{"compound": "Y5Ge3", "space_group": "P63/mcm", "system": "neutral Y interstitial, 32-atom cell, Ge-rich", "method": "PBEsol", "defect formation enthalpy ΔH_f [eV]": 4.58}
{"compound": "Hf₁₀Ga₆C", "space_group": "P3̄1m", "system": "neutral hafnium antisite on the gallium site, 34-site supercell, all Δμ = 0 relative to the elemental phases", "method": "HSE06", "remark": "doubtful: it includes the strain energy of another functional's geometry", "defect formation enthalpy ΔH_f [eV]": 3.03}
{"compound": "HfRhNiSn", "space_group": "F4̄3m", "system": "neutral hafnium antisite on the nickel site, 32-site supercell, all Δμ = 0 relative to the elemental phases", "method": "HSE06", "remark": "doubtful: it includes the strain energy of another functional's geometry", "defect formation enthalpy ΔH_f [eV]": 1.14}
{"compound": "Zn4Se3Te", "space_group": "I-42m", "system": "neutral Te interstitial, 32-atom cell, from the pure elements", "method": "AM05", "remark": "doubtful: it includes the strain energy of another functional's geometry", "defect formation enthalpy ΔH_f [eV]": 2.65}
{"compound": "WTlOBr₄", "space_group": "C2/m", "system": "neutral bromine vacancy (site 1 of 2), 28-site supercell, all Δμ = 0 relative to the elemental phases", "method": "r2SCAN", "remark": "doubtful: it includes the strain energy of another functional's geometry", "defect formation enthalpy ΔH_f [eV]": 2.34}
{"compound": "SrAgIn2", "space_group": "Cmcm", "system": "neutral In vacancy, 32-atom cell, from the pure elements", "method": "r2SCAN", "defect formation enthalpy ΔH_f [eV]": 1.20}
{"compound": "Engel's salt (KMgH₉C₂O₁₀)", "system": "neutral hydrogen vacancy (site 1 of 5), 46-site supercell, all Δμ = 0 relative to the elemental phases", "method": "PET-OMat-S (machine-learned potential)", "defect formation enthalpy ΔH_f [eV]": 2.22}
{"compound": "Au6AgIn2Sb", "space_group": "Cm", "system": "neutral Au vacancy (next to 1 Ag, 5 Au, 3 In and 1 Sb), 30-atom cell, from the pure elements", "method": "PET-OMat-S (machine-learned potential)", "defect formation enthalpy ΔH_f [eV]": 0.45}
{"compound": "Na₂IrF₆", "space_group": "P3̄1m", "system": "neutral interstitial iridium, 27-site supercell, all Δμ = 0 relative to the elemental phases", "method": "HSE06", "remark": "doubtful: it includes the strain energy of another functional's geometry", "defect formation enthalpy ΔH_f [eV]": 1.72}
{"compound": "In₅GaAl₂As₈", "space_group": "Pm", "system": "neutral indium vacancy (site 3 of 5), 32-site supercell, all Δμ = 0 relative to the elemental phases", "method": "HSE06", "remark": "doubtful: it includes the strain energy of another functional's geometry", "defect formation enthalpy ΔH_f [eV]": 4.05}
{"compound": "Zr₂Co₆B", "space_group": "Fm3̄m", "system": "neutral boron vacancy, 36-site supercell, all Δμ = 0 relative to the elemental phases", "method": "HSE06", "remark": "doubtful: it includes the strain energy of another functional's geometry", "defect formation enthalpy ΔH_f [eV]": 1.67}
{"compound": "CdAl₄P₄Se", "space_group": "R3m", "system": "neutral phosphorus vacancy (site 2 of 4), 40-site supercell, all Δμ = 0 relative to the elemental phases", "method": "rev-vdW-DF2", "remark": "doubtful: it includes the strain energy of another functional's geometry", "defect formation enthalpy ΔH_f [eV]": 3.98}
{"compound": "Sr₂Au₃Bi", "space_group": "Fmmm", "system": "neutral gold vacancy (site 2 of 2), 36-site supercell, all Δμ = 0 relative to the elemental phases", "method": "HSE06", "remark": "doubtful: it includes the strain energy of another functional's geometry", "defect formation enthalpy ΔH_f [eV]": 0.93}
{"compound": "TiCo7", "space_group": "Fm-3m", "system": "neutral Co vacancy (next to 12 Co), 32-atom cell, Ti-rich", "method": "PBEsol", "defect formation enthalpy ΔH_f [eV]": 2.47}
{"compound": "MgTiTa₂O₈", "space_group": "C2", "system": "neutral oxygen vacancy (next to 2 Ta and 1 Ti), 48-site supercell, all Δμ = 0 relative to the elemental phases", "method": "HSE06", "defect formation enthalpy ΔH_f [eV]": 5.44}
{"compound": "TiVN", "space_group": "P3m1", "system": "neutral titanium vacancy, 27-site supercell, all Δμ = 0 relative to the elemental phases", "method": "PBEsol", "defect formation enthalpy ΔH_f [eV]": 4.18}